We ran r2SCAN on monoclinic CaTa2O3(PO4)2 (C2/c) (evaluated at temperature T = 300 K) and found that its lattice thermal conductivity (a) is 3.7 W/(m K), its lattice thermal conductivity (b) is 2.1 W/(m K) and its lattice thermal conductivity (c) is 3.2 W/(m K).